Calculated properties

ωB97X-D3(BJ) gives gaseous Cr(CO)5(SMe2) (name: pentacarbonyl(dimethyl sulfide)chromium) a widest C–Cr–S angle of 179 °.